Computed values

With r2SCAN+D3(BJ)-ATM, we obtain for a nanosheet of SbSeCl (space group C2/m, monoclinic) (4 monolayers) a harmonic average of the effective mass of holes over crystal directions of 0.607 m_0.
With DFT (PBEsol), we obtain for BaSr3Cu2Si4O14 (space group Cm, monoclinic) (remark: doubtful: the gap is so narrow that the bands may be inverted) a harmonic average of the effective mass of holes over crystal directions of 1.912 m_0.
Calculations on a nanosheet of CaBi2O4 (space group R-3m, rhombohedral) (1L) with rev-vdW-DF2 (remark: doubtful) yield a harmonic average of the effective mass of holes over crystal directions of 1.557 m_0.
Calculations on a nanosheet of Nb3TeCl7 (space group P-3m1, trigonal) (1L) with DFT (LDA) yield a harmonic average of the effective mass of holes over crystal directions of 3.789 m_0.
With r2SCAN+D3(BJ), we obtain for bismuth diselenide (space group C2/m, monoclinic) a harmonic average of the effective mass of holes over crystal directions of 0.245 m_0.
Calculations on La2LuScO6 (space group P3m1) with DFT (PBEsol) (remark: doubtful) yield a harmonic average of the effective mass of holes over crystal directions of 2.385 m_0.
Calculations on Cs2TeO4 (space group I4/mmm) with DFT (PBEsol) (remark: doubtful) yield a harmonic average of the effective mass of holes over crystal directions of 1.615 m_0.
With N12, we obtain for SrAg2Te2 (space group P-3m1) a harmonic average of the effective mass of holes over crystal directions of 0.194 m_0.
Calculations on SrAgO2 (space group C2/m) with HLE17 (remark: doubtful) yield a harmonic average of the effective mass of holes over crystal directions of 0.846 m_0.
With DFT (PBEsol), we obtain for CdAl4Sb3AsSe (space group Pm, monoclinic) a harmonic average of the effective mass of holes over crystal directions of 0.210 m_0, a 50th-percentile optical transition energy of 3.682 eV and a CdAl4As4Se–CdAl4Sb4Se mixing energy (R3m endmembers as reference) of 13.42 meV per atom.
With DFT (r2SCAN), we obtain for GaAlNSb (space group Cc, monoclinic) (remark: doubtful) a harmonic average of the effective mass of holes over crystal directions of 1.381 m_0.
Calculations on CaTiIrGa (space group F-43m, cubic) with vdW-DF (remark: doubtful) yield a harmonic average of the effective mass of holes over crystal directions of 1.018 m_0.
Calculations on W2Mo2S2Te5Se (space group Cm, monoclinic) with rev-vdW-DF2 yield a harmonic average of the effective mass of holes over crystal directions of 1.369 m_0 and a WMoSSe3–WMoSTe3 mixing energy (Pm endmembers as reference) of 2.284 meV per atom.
With GLLB-SC, we obtain for TlAsS2 (space group P-1, triclinic) a harmonic average of the effective mass of holes over crystal directions of 0.599 m_0.
With hybrid DFT (HSE06), we obtain for Cs3SbTe3 (space group R3m, rhombohedral) a harmonic average of the effective mass of holes over crystal directions of 1.220 m_0.
Calculations on Cs2K4IBr5 (space group Cmmm, orthorhombic) with DFT (r2SCAN) (remark: doubtful) yield a harmonic average of the effective mass of holes over crystal directions of 1.072 m_0.
Calculations on KYTe4 (space group P4/nbm, tetragonal) with DFT (r2SCAN) yield a harmonic average of the effective mass of holes over crystal directions of 0.371 m_0, a G_VRH of 17.95 GPa, a VRH Young's modulus of 44.54 GPa, an elastic modulus C11 of 63.95 GPa, an elastic modulus C12 of 39.72 GPa and an elastic modulus C13 of 10.03 GPa.
Calculations on a sheet of CrGaSe3 (space group P21/m) (1 layer) with r2SCAN+rVV10 yield a harmonic average of the effective mass of holes over crystal directions of 0.478 m_0 and a largest on-site spin moment of 3.045 Bohr magnetons.
With DFT (PBEsol), we obtain for CuCd2GaS4 (space group I-42m, tetragonal) a harmonic average of the effective mass of holes over crystal directions of 0.439 m_0.
With r2SCAN+rVV10, we obtain for Ge4Bi3SbS4Te6 (space group Cm, monoclinic) a harmonic average of the effective mass of holes over crystal directions of 0.388 m_0.
With TASK, we obtain for Ca3Y3As2PS3 (space group Cm, monoclinic) a harmonic average of the effective mass of holes over crystal directions of 0.493 m_0.
With r2SCAN+D3(BJ), we obtain for In6TeSeF14 (space group Cm, monoclinic) (remark: doubtful) a harmonic average of the effective mass of holes over crystal directions of 3.077 m_0.
Calculations on Sr2ZnPAs (space group P21/m) with SOGGA yield a harmonic average of the effective mass of holes over crystal directions of 0.131 m_0.
With hybrid DFT (HSE06), we obtain for SnZn3S4 (space group P-43m, cubic) a harmonic average of the effective mass of holes over crystal directions of 0.813 m_0 and a highest zone-center phonon frequency of the computed cell of 293.2 cm⁻¹.